Simulation summary

CsBaAlF6 (space group P3m1) by HSE06 → volume 17.8 Å³ per atom